Calculated properties

isolated neutral Cu–Re diatomic system, collision treated classically, repulsive wall only, lowest state found, as a function of relative translational energy | scalar-relativistic ωB97M-V (remark: not checked against measurements) | cross section for momentum transfer at an energy of 100 eV: 4.22 Å² | cross section for momentum transfer at an energy of 300 eV: 2.73 Å² | cross section for momentum transfer at an energy of 1000 eV: 1.59 Å² | cross section for momentum transfer at an energy of 3000 eV: 0.901 Å²
an isolated pair of neutral O and In atoms, lowest electronic state found, classical scattering by the repulsive part of the potential, by centre-of-mass energy | scalar-relativistic LDA (remark: not checked against measurements) | cross section for momentum transfer at an energy of 100 eV: 2.93 Å² | cross section for momentum transfer at an energy of 300 eV: 1.73 Å² | cross section for momentum transfer at an energy of 1000 eV: 0.870 Å² | cross section for momentum transfer at an energy of 3000 eV: 0.397 Å²
isolated neutral Na–Nb diatomic system, collision treated classically, repulsive wall only, lowest state found, as a function of relative translational energy | scalar-relativistic LDA (remark: not checked against measurements) | cross section for momentum transfer at an energy of 100 eV: 3.39 Å² | cross section for momentum transfer at an energy of 300 eV: 1.88 Å² | cross section for momentum transfer at an energy of 1000 eV: 0.944 Å² | cross section for momentum transfer at an energy of 3000 eV: 0.439 Å²
isolated neutral Lu–Bi diatomic system, collision treated classically, repulsive wall only, lowest state found, as a function of relative translational energy | scalar-relativistic CCSD(T) (remark: not checked against measurements) | cross section for momentum transfer at an energy of 100 eV: 6.03 Å²
an isolated pair of neutral Te and I atoms, lowest electronic state found, classical scattering by the repulsive part of the potential, by centre-of-mass energy | scalar-relativistic r2SCAN (remark: not checked against measurements) | cross section for momentum transfer at an energy of 100 eV: 6.14 Å² | cross section for momentum transfer at an energy of 300 eV: 3.86 Å² | cross section for momentum transfer at an energy of 1000 eV: 2.16 Å² | cross section for momentum transfer at an energy of 3000 eV: 1.15 Å²
an isolated pair of neutral Sr and Pd atoms, lowest electronic state found, classical scattering by the repulsive part of the potential, by centre-of-mass energy | scalar-relativistic ωB97M-V (remark: not checked against measurements) | cross section for momentum transfer at an energy of 100 eV: 4.64 Å² | cross section for momentum transfer at an energy of 300 eV: 3.04 Å² | cross section for momentum transfer at an energy of 1000 eV: 1.75 Å² | cross section for momentum transfer at an energy of 3000 eV: 0.914 Å²
an isolated pair of neutral He and Cr atoms, lowest electronic state found, classical scattering by the repulsive part of the potential, by centre-of-mass energy | scalar-relativistic ωB97M-V (remark: not checked against measurements) | cross section for momentum transfer at an energy of 100 eV: 1.22 Å² | cross section for momentum transfer at an energy of 300 eV: 0.568 Å² | cross section for momentum transfer at an energy of 1000 eV: 0.219 Å² | cross section for momentum transfer at an energy of 3000 eV: 0.0722 Å²
isolated neutral Cl–Rh diatomic system, collision treated classically, repulsive wall only, lowest state found, as a function of relative translational energy | scalar-relativistic Hartree-Fock (remark: not checked against measurements) | cross section for momentum transfer at an energy of 100 eV: 3.78 Å² | cross section for momentum transfer at an energy of 300 eV: 2.36 Å² | cross section for momentum transfer at an energy of 1000 eV: 1.25 Å² | cross section for momentum transfer at an energy of 3000 eV: 0.609 Å²
isolated neutral Sr–Ba diatomic system, collision treated classically, repulsive wall only, lowest state found, as a function of relative translational energy | scalar-relativistic LDA (remark: not checked against measurements) | cross section for momentum transfer at an energy of 100 eV: 5.98 Å² | cross section for momentum transfer at an energy of 300 eV: 3.60 Å² | cross section for momentum transfer at an energy of 1000 eV: 1.90 Å² | cross section for momentum transfer at an energy of 3000 eV: 1.01 Å²
isolated neutral Ru–In diatomic system, collision treated classically, repulsive wall only, lowest state found, as a function of relative translational energy | scalar-relativistic PBE0 (remark: not checked against measurements) | cross section for momentum transfer at an energy of 100 eV: 5.20 Å² | cross section for momentum transfer at an energy of 300 eV: 3.31 Å² | cross section for momentum transfer at an energy of 1000 eV: 1.86 Å² | cross section for momentum transfer at an energy of 3000 eV: 1.03 Å²
an isolated pair of neutral Ca and Br atoms, lowest electronic state found, classical scattering by the repulsive part of the potential, by centre-of-mass energy | scalar-relativistic r2SCAN (remark: not checked against measurements) | cross section for momentum transfer at an energy of 100 eV: 4.22 Å² | cross section for momentum transfer at an energy of 300 eV: 2.46 Å² | cross section for momentum transfer at an energy of 1000 eV: 1.18 Å² | cross section for momentum transfer at an energy of 3000 eV: 0.578 Å²
isolated neutral Mn–Ru diatomic system, collision treated classically, repulsive wall only, lowest state found, as a function of relative translational energy | scalar-relativistic LDA (remark: not checked against measurements) | cross section for momentum transfer at an energy of 100 eV: 3.53 Å² | cross section for momentum transfer at an energy of 300 eV: 2.33 Å² | cross section for momentum transfer at an energy of 1000 eV: 1.35 Å² | cross section for momentum transfer at an energy of 3000 eV: 0.717 Å²
an isolated pair of neutral C and Tl atoms, lowest electronic state found, classical scattering by the repulsive part of the potential, by centre-of-mass energy | scalar-relativistic ωB97M-V (remark: not checked against measurements) | cross section for momentum transfer at an energy of 100 eV: 2.93 Å² | cross section for momentum transfer at an energy of 300 eV: 1.73 Å² | cross section for momentum transfer at an energy of 1000 eV: 0.870 Å² | cross section for momentum transfer at an energy of 3000 eV: 0.403 Å²
isolated neutral Br–Tl diatomic system, collision treated classically, repulsive wall only, lowest state found, as a function of relative translational energy | scalar-relativistic ωB97M-V (remark: not checked against measurements) | cross section for momentum transfer at an energy of 100 eV: 5.22 Å² | cross section for momentum transfer at an energy of 300 eV: 3.37 Å² | cross section for momentum transfer at an energy of 1000 eV: 1.93 Å² | cross section for momentum transfer at an energy of 3000 eV: 1.05 Å²
isolated neutral He–Pd diatomic system, collision treated classically, repulsive wall only, lowest state found, as a function of relative translational energy | scalar-relativistic ωB97M-V (remark: not checked against measurements) | cross section for momentum transfer at an energy of 100 eV: 1.51 Å² | cross section for momentum transfer at an energy of 300 eV: 0.789 Å² | cross section for momentum transfer at an energy of 1000 eV: 0.336 Å² | cross section for momentum transfer at an energy of 3000 eV: 0.121 Å²
isolated neutral Cl–Y diatomic system, collision treated classically, repulsive wall only, lowest state found, as a function of relative translational energy | scalar-relativistic LDA (remark: not checked against measurements) | cross section for momentum transfer at an energy of 100 eV: 4.10 Å² | cross section for momentum transfer at an energy of 300 eV: 2.44 Å² | cross section for momentum transfer at an energy of 1000 eV: 1.18 Å² | cross section for momentum transfer at an energy of 3000 eV: 0.566 Å²